{"compound": "gaseous Zn(NHtBu)2", "system": "name: bis(tert-butylamido)zinc", "method": "G0W0@ωB97X-D3(BJ)//ωB97X-D3(BJ)", "remark": "not checked against measurements", "ionization energy of occupied level 20, counted from the highest, degenerate levels grouped [eV]": 18.1, "ionization energy of occupied level 21, counted from the highest, degenerate levels grouped [eV]": 18.2, "ionization energy of occupied level 22, counted from the highest, degenerate levels grouped [eV]": 22.2, "ionization energy of occupied level 23, counted from the highest, degenerate levels grouped [eV]": 23.6, "ionization energy of occupied level 24, counted from the highest, degenerate levels grouped [eV]": 26.8}
{"compound": "gaseous AlCl3(thf)", "system": "name: trichloro(tetrahydrofuran)aluminium", "method": "G0W0@ωB97X-D3(BJ)//ωB97X-D3(BJ)", "remark": "not checked against measurements", "ionization energy of occupied level 20, counted from the highest, degenerate levels grouped [eV]": 24.4, "ionization energy of occupied level 21, counted from the highest, degenerate levels grouped [eV]": 25.2, "ionization energy of occupied level 22, counted from the highest, degenerate levels grouped [eV]": 26.5, "ionization energy of occupied level 23, counted from the highest, degenerate levels grouped [eV]": 33.9}
{"compound": "gaseous SbMe2(NiPr2)", "system": "name: (diisopropylamido)dimethylantimony", "method": "G0W0@ωB97X-D3(BJ)//ωB97X-D3(BJ)", "remark": "not checked against measurements", "ionization energy of occupied level 20, counted from the highest, degenerate levels grouped [eV]": 27.3}
{"compound": "gaseous GaCl3(OMe2)", "system": "name: trichloro(dimethyl ether)gallium", "method": "G0W0@ωB97X-D3(BJ)//ωB97X-D3(BJ)", "remark": "not checked against measurements", "ionization energy of occupied level 20, counted from the highest, degenerate levels grouped [eV]": 27.4, "ionization energy of occupied level 21, counted from the highest, degenerate levels grouped [eV]": 34.0}